With r2SCAN meta-GGA, we obtain for Fe4Co8AlSi3 in R-3m an average Bader volume of Fe of 10.1 Å³, an average Bader volume of Co of 12.0 Å³, an average Bader volume of Al of 5.2 Å³ and an average Bader volume of Si of 11.9 Å³.
Calculations on Pt3LaSi in P4mm with r2SCAN meta-GGA yield a plasma energy of 4.45 eV, a root-mean-square Fermi velocity of 4.79 ×10⁵ m/s, a figure of merit ρ0λ of 13.6 ×10⁻¹⁶ Ω m², a plasma frequency along the direction where it is lowest of 3.99 eV, a Drude plasma energy (maximum over directions) of 5.25 eV and an electrical resistivity times electron mean free path (ρ·λ) for transport along the best axis of 11.0 ×10⁻¹⁶ Ω m².
Calculations on CoY3Si2 in Pnma with r2SCAN meta-GGA yield a logarithmic derivative of the magnetic moment with respect to volume of 2.38 and a bulk modulus (K) of 76.9 GPa.
With r²SCAN+rVV10, we obtain for Ba6AsP2O in P21/c a net magnetization of 0.1 Bohr magnetons per atom.
With r²SCAN+rVV10, we obtain for Bi4Pd3La3 in I-43d a plasma energy of 1.62 eV, a root-mean-square Fermi velocity of 1.94 ×10⁵ m/s and a figure of merit ρ0λ of 40.0 ×10⁻¹⁶ Ω m².
Calculations on Bi3Ca7N2 in I4/mmm with r²SCAN+rVV10 yield a theoretical band gap with SOC of 0.00 eV.
With r2SCAN meta-GGA, we obtain for Sc5As3 in Pnma a formation energy per atom of -1.2 eV per atom.
With r²SCAN+U, we obtain for lithium manganate in C2/m a per-atom electron population of the occupied Mn(3d) states of 4.8, a VBM-referenced center of mass of the occupied Mn 3d partial DOS of -4.58 eV, a per-atom electron population of the occupied O(2p) states of 5.0 and a VBM-referenced center of mass of the occupied O 2p partial DOS of -4.02 eV.
With r2SCAN meta-GGA, we obtain for InTaTe2O8 in Pca21 a formation energy per atom of -1.9 eV per atom.
Calculations on C16H14Cl2Mo2N6O5 in P-1 with HSE06 hybrid DFT yield a theoretical energy band gap of 3.0 eV.
With r2SCAN meta-GGA, we obtain for Cu6Se2S in C2/m an absorptive part of the interband relative permittivity at 3 eV of 8.3 and an absorptive part of the interband relative permittivity at 5 eV of 7.5.
With r²SCAN shifted to the HSE06 gap, we obtain for Pd2YF11 in I4/mcm a lowest photon energy with direct absorption coefficient α_dir ≥ 1 μm⁻¹ of 3.62 eV, a theoretical absorption threshold measured from the band-gap energy of 0.25 eV, a lowest photon energy with direct absorption coefficient α_dir ≥ 10 μm⁻¹ of 3.73 eV, a direct-transition absorption coefficient α(589 nm) of 0.00 per μm and an ideal solar cell efficiency η (thickness L = 0.5 μm, direct absorption) of 0.8 %.